We ran HSEsol on a zinc-on-aluminum substitution (site 4 of 5) in rhombohedral TiCuAl<sub>5</sub> (R3m) (1-in-20 replacement) and found that its density of states within about 0.4 eV of the Fermi energy is 0.464 states/eV per atom.
When tetragonal Ti<sub>2</sub>MnIr<sub>2</sub>CuGa<sub>2</sub> (P-4m2) is calculated with r2SCAN, the density of states within about 0.4 eV of the Fermi energy is 0.339 states/eV per atom.
When a (110) slab of tetragonal Ti<sub>3</sub>FeIr<sub>2</sub> (P4/mmm) (thickness t = 4.1 Å) is calculated with PBEsol, the electron work function is 4.23 eV.
We ran r²SCAN+SOC on monoclinic La<sub>2</sub>NSeF (C2/m) (remark: doubtful: it includes the strain energy of another functional's geometry) and found that its formation enthalpy is -2.71 eV/atom.
When a (11-20) slab of trigonal TaTi<sub>2</sub>C<sub>3</sub> (P-3m1) (thickness t = 9.2 Å) is calculated with r2SCAN, the electron work function is 3.92 eV.
We ran LDA on cubic Ti<sub>2</sub>MoPd (Fm-3m) (remark: doubtful: it includes the strain energy of another functional's geometry) and found that its formation enthalpy is -0.42 eV/atom.
When trigonal Ag<sub>3</sub>AlGa<sub>2</sub>S<sub>6</sub> (P31m) is calculated with PBEsol (remark: doubtful), the direction-averaged optical dielectric constant is 9.824 and the mean long-wavelength refractive index is 3.134.
When tetragonal LaCoNiP<sub>2</sub> (I-4m2) is calculated with PBEsol, the polycrystalline transverse sound velocity is 2.591 km/s and the Debye temperature from elastic constants is 346.8 K.
When a palladium-on-vanadium substitution in A15 V<sub>3</sub>Pt (1-in-24 replacement) is calculated with vdW-DF2, the density of states within about 0.4 eV of the Fermi energy is 1.208 states/eV per atom.
When tetragonal Sc<sub>10</sub>Ag<sub>8</sub>SnSi (I4/mmm) is calculated with r2SCAN, the density of states within about 0.4 eV of the Fermi energy is 0.881 states/eV per atom and the enthalpy of mixing ΔH<sub>mix</sub> from the P4/mmm end members Sc<sub>5</sub>Ag<sub>4</sub>Si and Sc<sub>5</sub>Ag<sub>4</sub>Sn is 11.74 meV per atom.
When rhombohedral Ti<sub>4</sub>TaV<sub>3</sub>C<sub>4</sub> (R3m) is calculated with HSEsol, the density of states within about 0.4 eV of the Fermi energy is 0.507 states/eV per atom.
We ran r2SCAN on a neutral vacancy on the boron sublattice in orthorhombic MgB<sub>2</sub>C<sub>2</sub> (Pnnm) (simulation box of 60 atoms) (remark: doubtful) and found that its calculated max. energy gap near E<sub>F</sub> is 0.465 eV.